Sn5SSe3Te [R3m], on the lattice of Ge5SSe3Te | DFT-PBEsol | density of states within about 0.2 eV of the Fermi level 0.124 states/eV per atom
CaAuB [P-6m2] | rVV10 | density of states within about 0.2 eV of the Fermi level 0.651 states/eV per atom
LaYCu4 [F-43m], on the lattice of LaYRu4 | DFT-PBEsol | density of states within about 0.2 eV of the Fermi level 1.039 states/eV per atom | Drude plasma energy (mean over directions) 3.893 eV | resistivity times mean free path, ρλ (mean over directions) 9.879 10⁻¹⁶ Ω m²
Nb2VC3 [P-3m1] | DFT-HSE06 | density of states within about 0.2 eV of the Fermi level 0.317 states/eV per atom | shear modulus (Hill average) 221.6 GPa | Young's modulus (Hill average) 543.4 GPa | elastic constant C11 615.6 GPa | elastic constant C12 170.3 GPa | elastic constant C13 208.9 GPa
Ag$_{2}$BaSn$_{2}$ [I4/mmm] | DFT-HSE06 | density of states within about 0.2 eV of the Fermi level 0.339 states/eV per atom
TaNbV3 [Cm] | MS0 | density of states within about 0.2 eV of the Fermi level 1.446 states/eV per atom
ScCuSi [P63/mmc], -0.8% biaxial strain in the (0001) plane | DFT (LDA) | density of states within about 0.2 eV of the Fermi level 0.466 states/eV per atom | energy relative to the unstrained cell 1.782 meV/atom | mean in-plane stress, positive in tension -2.279 GPa
Al$_{2}$AsTi$_{6}$ [P$\bar{6}$2m] | OFR2 | density of states within about 0.2 eV of the Fermi level 0.785 states/eV per atom
GeRu$_{5}$ [P2/m] | r2SCAN+SOC | density of states within about 0.2 eV of the Fermi level 1.037 states/eV per atom
D03 Mn$_{3}$Si, [001] axis strained uniaxially by -1.2% | DFT-r2SCAN | density of states within about 0.2 eV of the Fermi level 0.442 states/eV per atom | mean Fermi velocity 2.879 10⁵ m/s | spin polarisation near the Fermi level -90.08 % | largest spin moment on one atom 1.649 μB [observed: unstrained Mn3Si (Heusler type, Fm-3m): ordered moment 0.2 μB (for Mn, Mn II site, approximate)]
AsNb$_{4}$P$_{3}$ [C2], (001) in-plane biaxial strain of +1.5% | HSE12s | density of states within about 0.2 eV of the Fermi level 0.089 states/eV per atom | energy relative to the unstrained cell 10.08 meV/atom | mean in-plane stress, positive in tension 6.513 GPa
Mo$_{2}$N$_{5}$W$_{3}$ [P$\bar{6}$m2] | DFT-PBEsol | density of states within about 0.2 eV of the Fermi level 0.562 states/eV per atom
Ba$_{3}$La [P4/mmm] | WC (remark: doubtful) | density of states within about 0.2 eV of the Fermi level 1.071 states/eV per atom
C$_{3}$HfMo$_{2}$ [P$\bar{3}$m1] | BEEF-vdW | density of states within about 0.2 eV of the Fermi level 0.539 states/eV per atom
Au$_{2}$SnY [I4/mmm] | AM05 | density of states within about 0.2 eV of the Fermi level 0.317 states/eV per atom | mean Fermi velocity 10.43 10⁵ m/s
Zr4AgAl3 [I4/mmm] | DFT-PBEsol | density of states within about 0.2 eV of the Fermi level 0.776 states/eV per atom | shear modulus (Hill average) 39.71 GPa | Young's modulus (Hill average) 106.5 GPa | elastic constant C11 155.7 GPa | elastic constant C12 82.50 GPa | elastic constant C13 91.04 GPa
AuW$_{5}$ [Cmmm] | r2SCAN+SOC | density of states within about 0.2 eV of the Fermi level 0.495 states/eV per atom
Ta3Cr [P4/mmm] | DFT-HSE06 | density of states within about 0.2 eV of the Fermi level 0.851 states/eV per atom | mean Fermi velocity 4.959 10⁵ m/s
hcp Ir [P6$_{3}$/mmc], (11$\bar{2}$0) in-plane biaxial strain of +2.4% | DFT-r2SCAN | density of states within about 0.2 eV of the Fermi level 1.202 states/eV per atom | mean Fermi velocity 5.344 10⁵ m/s | energy relative to the unstrained cell 34.93 meV/atom | mean in-plane stress, positive in tension 15.69 GPa
AgGaPdPt [P4mm], lattice fixed to that of PtPdAgAl | DFT-r2SCAN | density of states within about 0.2 eV of the Fermi level 0.253 states/eV per atom | mean Fermi velocity 9.644 10⁵ m/s | Drude plasma energy (mean over directions) 6.837 eV | Drude plasma energy (in the basal plane) 6.392 eV | Drude plasma energy (along c) 7.650 eV | resistivity times mean free path, ρλ (mean over directions) 11.58 10⁻¹⁶ Ω m²
Ga$_{3}$V [I4/mmm] | DFT-PBEsol | density of states within about 0.2 eV of the Fermi level 0.251 states/eV per atom | mean Fermi velocity 2.280 10⁵ m/s | shear modulus (Hill average) 90.10 GPa | Young's modulus (Hill average) 219.7 GPa | elastic constant C11 244.5 GPa | elastic constant C12 102.5 GPa
full-Heusler AlCo$_{2}$Mn | AM05 | density of states within about 0.2 eV of the Fermi level 0.546 states/eV per atom | mean Fermi velocity 1.568 10⁵ m/s | spin polarisation near the Fermi level 81.06 % | largest spin moment on one atom 2.613 μB
CuPdZn$_{2}$ [Fm$\bar{3}$m], lattice fixed to that of PdCuAl$_{2}$ | DFT-PBEsol | density of states within about 0.2 eV of the Fermi level 0.311 states/eV per atom | mean Fermi velocity 11.13 10⁵ m/s | Drude plasma energy (mean over directions) 8.831 eV | resistivity times mean free path, ρλ (mean over directions) 7.216 10⁻¹⁶ Ω m²
AgAuIn$_{4}$ [P4/mmm] | DFT-r2SCAN | density of states within about 0.2 eV of the Fermi level 0.341 states/eV per atom